## m-hafnium oxide, La_Hf-V_O, 3-coordinate O site, mean O–Hf bond length 2.08 Å, spin-only moments 0 μB (charge +1) and 1 μB (charge 0)
HISS + one-dimensional multiphonon theory with HSE06 coupling results
remark: near or past the s-wave limit, so it only shows fast capture; such values missed their lab check badly, and real capture can be far faster
direct multiphonon electron capture cross-section at 300 K, charge state +1: 8.5e-15 cm²

## β-Si3N4 (P63/m), Ge on Si's site next to a vacancy of N, on the N site with 3 Si neighbours at a mean 1.74 Å, net spin 1 μB at charge -2 and 0 μB at charge -3, in a metastable form at charge -3
HISS + one-dimensional multiphonon theory with HSE06 coupling results
remark: other routes probably dominate; the repulsion is overstated; such values missed their lab check badly, and real capture can be far faster
direct multiphonon electron capture cross-section at 300 K, charge state -2: 6.7e-23 cm²

## wurtzite gallium nitride (P6_3mc), point defect Co_Ga, spin magnetic moments of 4 and 3 μB in charge states 0 and -1, respectively
r2SCAN + one-dimensional multiphonon theory with HSE06 coupling results
remark: other routes probably dominate; depends on where the coupling is taken; such values missed their lab check badly, and real capture can be far faster
direct multiphonon electron capture cross-section at 300 K, charge state 0: 1.4e-19 cm²